First-principles data

LAK on r²SCAN geometries gives an In atom (bonded to 6 O; 3.87 Å from the defect) at interstitial H (charge -1; as a hydroxyl; nearest metals Zn at 2.3 Å, Ga at 2.3 Å, In at 2.6 Å, Ga at 2.7 Å and Ga at 3.2 Å) in amorphous InGaZnO4 (remark: such values missed their lab check, which had only other elements; a learned potential made the glass; it may ionize in a larger cell; metals trap two of the electrons, and in HSE06 such forms are almost never as stable as charge +1; includes a lasting rearrangement of the glass) an indium-115 quadrupolar coupling C_Q of 214 MHz.

LAK on r²SCAN geometries predicts that an In atom (bonded to 6 O at 2.09 to 2.53 Å) in amorphous In-Ga-Zn oxide (In:Ga:Zn = 2:1:1) (defect-free, quenched sample 6) (remark: such values missed their lab check, which had only other elements; a learned potential made the glass; the sign means little, as η is near 1) has an indium-115 quadrupolar coupling C_Q of -219 MHz.

LAK on r²SCAN geometries predicts that an In atom (neighbours O at 2.05, 2.15, 2.19, 2.19, 2.35 and 2.64 Å; nearest metal Ga at 3.04 Å; 3.16 Å from the defect) at interstitial H (charge +1; as a hydroxyl; nearest metals In at 2.5 Å, In at 2.7 Å, In at 2.7 Å, Ga at 2.8 Å and Ga at 2.9 Å) in a-In-Ga-O (cation ratio In:Ga = 3:1) (remark: such values missed their lab check, which had only other elements; a learned potential made the glass; includes a lasting rearrangement of the glass) has an indium-115 quadrupolar coupling C_Q of 326 MHz and a quadrupole asymmetry parameter η of 0.70.

LAK on r²SCAN geometries predicts that an In atom (bonded to 6 O; 3.87 Å from the defect) at interstitial H (charge -1; as H on metal; nearest metals In at 1.8 Å, In at 2.0 Å, Ga at 2.8 Å, In at 3.1 Å and Zn at 3.2 Å) in amorphous 2:2:1 indium-gallium-zinc oxide (remark: such values missed their lab check, which had only other elements; a learned potential made the glass; usually not the lowest form at this charge) has an indium-115 quadrupolar coupling C_Q of 262 MHz.

LAK on r²SCAN geometries predicts that an In atom (with a share of the trapped electrons; neighbours O at 2.10, 2.23 and 2.26 Å; nearest metal Zn at 2.55 Å; 2.17 Å from the defect) at an O vacancy holding one H (charge -1; as H on metal; the missing O was bonded to 2 In, 1 Ga and 1 Zn; nearest metals Ga at 2.0 Å, In at 2.2 Å, In at 2.2 Å, Zn at 2.3 Å and In at 3.4 Å) in amorphous 5:1:3 indium-gallium-zinc oxide (remark: such values missed their lab check, which had only other elements; a learned potential made the glass; it may ionize in a larger cell; metals trap two of the electrons, and in HSE06 such forms are almost never as stable as charge +1) has an indium-115 quadrupolar coupling C_Q of -431 MHz and a quadrupole asymmetry parameter η of 0.39.

HSE06 on r²SCAN geometries gives an In atom (bonded to 6 O at 2.10 to 2.31 Å) in amorphous 4:2:3 indium-gallium-zinc oxide (defect-free, quenched sample 1) (remark: such values missed their lab check, which had only other elements; a learned potential made the glass) an indium-115 quadrupolar coupling C_Q of 147 MHz.

LAK on r²SCAN geometries gives an In atom (bonded to 5 O at 2.06 to 2.33 Å) in amorphous In-Zn oxide (In:Zn = 1:2) (defect-free, quenched sample 1) (remark: such values missed their lab check, which had only other elements; a learned potential made the glass) an indium-115 quadrupolar coupling C_Q of -220 MHz.

r²SCAN with semicore states predicts that an In atom (bonded to 6 O at 2.10 to 2.28 Å) in amorphous In-Ga-Zn oxide (In:Ga:Zn = 3:1:1) (defect-free, quenched sample 1) (remark: such values missed their lab check, which had only other elements; a learned potential made the glass) has an indium-115 quadrupolar coupling C_Q of -231 MHz.

LAK on r²SCAN geometries predicts that an In atom (bonded to 4 O; 2.74 Å from the defect) at interstitial H (charge -1; as H on metal; nearest metals In at 1.8 Å, In at 2.1 Å, In at 2.7 Å, Zn at 3.1 Å and Zn at 3.4 Å) in a-In-Zn-O (cation ratio In:Zn = 2:1) (remark: such values missed their lab check, which had only other elements; a learned potential made the glass; usually not the lowest form at this charge; the sign means little, as η is near 1) has an indium-115 quadrupolar coupling C_Q of -194 MHz.

DFT (r2SCAN) gives an In atom (bonded to 5 O at 2.00 to 2.51 Å) in amorphous In-Ga-Zn oxide (In:Ga:Zn = 4:1:1) (defect-free, quenched sample 3) (remark: such values missed their lab check, which had only other elements; a learned potential made the glass) an indium-115 quadrupolar coupling C_Q of -380 MHz and a quadrupole asymmetry parameter η of 0.53.

r²SCAN with semicore states gives an In atom (bonded to 6 O at 2.11 to 2.40 Å) in a-In-Zn-O (cation ratio In:Zn = 1:1) (defect-free, quenched sample 1) (remark: such values missed their lab check, which had only other elements; a learned potential made the glass) an indium-115 quadrupolar coupling C_Q of 197 MHz.

DFT (r2SCAN) predicts that an In atom (bonded to 5 O; to 6 O without the defect; 3.92 Å from the defect) at interstitial H (charge -1; as H on metal; nearest metals Ga at 1.6 Å, Zn at 2.1 Å, Zn at 3.0 Å, In at 3.2 Å and Zn at 3.3 Å) in amorphous In-Ga-Zn oxide (In:Ga:Zn = 1:1:2) (remark: such values missed their lab check, which had only other elements; a learned potential made the glass; usually not the lowest form at this charge; includes a lasting rearrangement of the glass) has an indium-115 quadrupolar coupling C_Q of 310 MHz and a quadrupole asymmetry parameter η of 0.16.

DFT (r2SCAN) gives an In atom (bonded to 5 O and 1 H; to 6 O without the defect; 2.05 Å from the defect) at an O vacancy holding two H (charge 0; as two H on metals; the missing O was bonded to 2 In and 2 Zn; nearest metals In at 2.2 Å, In at 2.2 Å, Zn at 2.6 Å, Zn at 3.1 Å and In at 3.7 Å) in amorphous 2:1:2 indium-gallium-zinc oxide (remark: such values missed their lab check, which had only other elements; a learned potential made the glass) an indium-115 quadrupolar coupling C_Q of 147 MHz and a quadrupole asymmetry parameter η of 0.42.

HSE06 on r²SCAN geometries gives an In atom (bonded to 5 O and 1 H; to 6 O without the defect; 1.99 Å from the defect) at interstitial H (charge -1; as H on metal; nearest metals In at 1.9 Å, In at 2.0 Å, In at 2.4 Å, Ga at 2.7 Å and Ga at 3.2 Å) in a-In-Ga-O (cation ratio In:Ga = 2:1) (remark: such values missed their lab check, which had only other elements; a learned potential made the glass; usually not the lowest form at this charge) an indium-115 quadrupolar coupling C_Q of 218 MHz.

DFT (r2SCAN) predicts that an In atom (bonded to 5 O at 2.10 to 2.19 Å) in amorphous 10:1:1 indium-gallium-zinc oxide (defect-free, quenched sample 2) (remark: such values missed their lab check, which had only other elements; a learned potential made the glass) has an indium-115 quadrupolar coupling C_Q of 139 MHz and a quadrupole asymmetry parameter η of 0.48.

r²SCAN with semicore states gives an In atom (bonded to 6 O at 2.12 to 2.28 Å) in amorphous In-Ga oxide (In:Ga = 1:2) (defect-free, quenched sample 1) (remark: such values missed their lab check, which had only other elements; a learned potential made the glass) an indium-115 quadrupolar coupling C_Q of 180 MHz.

HSE06 on r²SCAN geometries gives an In atom (bonded to 5 O; to 6 O without the defect; 2.39 Å from the defect) at an O vacancy (charge +2; the missing O was bonded to 2 In and 1 Ga; nearest metals In at 2.2 Å, In at 2.4 Å, Ga at 2.8 Å, Ga at 3.1 Å and Ga at 3.4 Å) in amorphous In-Ga oxide (In:Ga = 1:1) (remark: such values missed their lab check, which had only other elements; a learned potential made the glass; includes a lasting rearrangement of the glass) an indium-115 quadrupolar coupling C_Q of -456 MHz.

DFT (r2SCAN) gives an In atom (bonded to 5 O; 3.45 Å from the defect) at an O vacancy holding one H (charge -1; as H on metal; the missing O was bonded to 2 In and 2 Ga; nearest metals Ga at 2.0 Å, In at 2.1 Å, In at 2.2 Å, Ga at 2.2 Å and In at 3.5 Å) in amorphous 3:2:1 indium-gallium-zinc oxide (remark: such values missed their lab check, which had only other elements; a learned potential made the glass; metals trap two of the electrons, and in HSE06 such forms are almost never as stable as charge +1) an indium-115 quadrupolar coupling C_Q of -92 MHz and a quadrupole asymmetry parameter η of 0.75.

HSE06 on r²SCAN geometries predicts that an In atom (bonded to 6 O; 3.79 Å from the defect) at an O vacancy (charge 0; the missing O was bonded to 4 In; nearest metals In at 1.6 Å, In at 1.8 Å, In at 2.4 Å, In at 2.5 Å and In at 3.7 Å) in a-In$_{2}$O$_{3}$ (remark: such values missed their lab check, which had only other elements; a learned potential made the glass) has an indium-115 quadrupolar coupling C_Q of 162 MHz.

LAK on r²SCAN geometries gives an In atom (bonded to 6 O; 3.85 Å from the defect) at an O vacancy holding two H (charge 0; as two H on metals; the missing O was bonded to 1 Ga and 3 Zn; nearest metals Ga at 1.8 Å, Zn at 2.0 Å, Zn at 2.2 Å, Zn at 2.2 Å and Ga at 3.0 Å) in amorphous In-Ga-Zn oxide (In:Ga:Zn = 1:3:2) (remark: such values missed their lab check, which had only other elements; a learned potential made the glass; the sign means little, as η is near 1) an indium-115 quadrupolar coupling C_Q of -283 MHz.

HSE06 on r²SCAN geometries gives an In atom (bonded to 6 O at 2.08 to 2.43 Å) in a-In-Zn-O (cation ratio In:Zn = 1:3) (defect-free, quenched sample 3) (remark: such values missed their lab check, which had only other elements; a learned potential made the glass) an indium-115 quadrupolar coupling C_Q of 297 MHz.